Calculated properties

| Compound | System | Method | Remark | Solute-to-nearest-C distance for the Mg solute [angstrom] | Solute-to-nearest-Mo distance for the Mg solute [angstrom] | Solute-to-nearest-Si distance for the Mg solute [angstrom] | net atomic charge of the Mg solute (Bader) [e] | Volume of the Voronoi polyhedron around the Mg solute [Å3] |
|---|---|---|---|---|---|---|---|---|
| Mg at the coincidence interface of Mo(110) with Si-terminated 3C-SiC(111) | most stable site, one solute atom per 0.84 nm², matched at 6:5 surface cells, rotated by 19.5°, SiC strained by 2.3% and 0.2% | DFT-r2SCAN | an idealized interface, with no sites tried inside the SiC | 2.52 | 2.58 | 2.62 | 1.58 | 18.0 |